Computed values

- Sr2F3Cl (space group R3m), (11-20) surface, 6.3 Å film: PBE+D3(BJ) (remark: doubtful: it includes the strain energy of another functional's geometry) specific surface energy 0.59 J m⁻²
- chalcopyrite CuInSe2, (110) slab, 8.3 Å thick film: PET-OMat-S+D3(BJ) (machine-learned potential) specific surface energy 0.56 J m⁻²
- FeB-type TiSi (space group Pnma), (001) surface, 10.0 Å film: GGA-PBE specific surface energy 2.41 J m⁻²
- zinc blende CdSe (space group F-43m), (110) slab, 8.6 Å thick film: SevenNet-0+D3(BJ) (machine-learned potential) specific surface energy 0.45 J m⁻²